{"formula": "Li4MnCo3O8", "sg": "C2/m", "xc": "DFT-PBE", "d_min(Co–any atom) [Å]": 1.933}
{"formula": "Li2FeCoO4", "sg": "C2/m", "xc": "DFT-PBEsol", "d_min(Co–any atom) [Å]": 1.921}
{"formula": "monoclinic CoGe", "xc": "DFT (LDA)", "d_min(Co–any atom) [Å]": 2.324}